Simulation summary

[TASK on r²SCAN geometries] Zn2SnO4 (P4122) with substitutional Ce_Zn on 3.12% of Zn sites, 7.7×10²⁰ /cm³, dopants: neutral and periodic, site neighbors: 4 O, lattice: undoped r2SCAN, SOC: off (remark: not checked against measurements; the relaxation didn't fully converge): mean energy of the lowest minority-spin Ce f level in the conduction band (above the valence band edge) = 5.36 eV, bottom of the lowest minority-spin Ce f level in the conduction band (above the valence band edge) = 5.16 eV, top of the lowest minority-spin Ce f level in the conduction band (above the valence band edge) = 5.65 eV, filling of the lowest minority-spin Ce f level in the conduction band = 0.0 %, share on Ce of the lowest minority-spin Ce f level in the conduction band = 81 %